First-principles data

a Pbcn Hf0.5Zr0.5O2 (100) slab in vacuum (6 cation layers) (indices defined for lattice constants 4.9, 5.7, 5.2 Å, hafnium and zirconium occupying alternate planes, double-sided adsorption with 1 H2O per side in a 30 Å² cell) was studied in PBEsol on r²SCAN+rVV10 geometries (remark: not checked against measurements; sensitive to the arrangement of H), where its magnitude of the difference between its faces' vacuum levels equals 0.02 eV.
Within r²SCAN on r²SCAN+rVV10 geometries, an antipolar o-ZrO2 (100) film (Pbca, freestanding, 6 cation layers thick) (Miller indices referred to a 10.1 × 5.3 × 5.1 Å cell, NH substituted for O, 2 per 27 Å² surface cell on each side) (remark: not checked against measurements; sensitive to the arrangement of H) is found to have a magnitude of the difference between its faces' vacuum levels of 0.00 eV.
a free-standing (011) slab of monoclinic (P21/c) HfO2 with 8 cation layers (HF coverage of 1 per 37 Å² on each side) was studied in PBEsol on r²SCAN+rVV10 geometries (remark: not checked against measurements; sensitive to the arrangement of H), where its magnitude of the difference between its faces' vacuum levels equals 0.00 eV.
Within PBEsol on r²SCAN+rVV10 geometries, a free-standing slab model of the anatase (I41/amd) TiO2 (001) surface containing 6 cation layers ((2×2) surface cell of 57 Å², 8 H2O adsorbed per side) (remark: not checked against measurements; some molecules are loosely bound and turn easily; sensitive to the arrangement of H) is found to have a magnitude of the difference between its faces' vacuum levels of 0.00 eV.
a free-standing θ-Al2O3(001) slab (C2/m) with 6 cation layers (2×1 slab with H2O adsorbed on both sides, 5 per 34 Å² on each, indexed to a 11.8 × 2.9 × 5.6 Å cell) was studied in LDA on r²SCAN+rVV10 geometries (remark: not checked against measurements; some molecules are loosely bound and turn easily; sensitive to the arrangement of H), where its magnitude of the difference between its faces' vacuum levels equals 0.01 eV.
a free-standing β-Ga2O3 (100) slab (C2/m phase) with 6 cation layers (2×1 slab with H2O adsorbed on both sides, 2 per 35 Å² on each, indexed to a 12.2 × 3.0 × 5.8 Å cell) was studied in r²SCAN on r²SCAN+rVV10 geometries (remark: not checked against measurements; sensitive to the arrangement of H), where its magnitude of the difference between its faces' vacuum levels equals 0.41 eV.
a free-standing (01-11) film of 6 cation layers cut from hexagonal (P-3m1) La2O3 (indexed on a 3.9 × 3.9 × 6.1 Å cell, 2×1 cell, with 1 H2O taken up on each face per 55 Å² cell) was studied in r²SCAN on r²SCAN+rVV10 geometries (remark: not checked against measurements; sensitive to the arrangement of H), where its magnitude of the difference between its faces' vacuum levels equals 0.00 eV.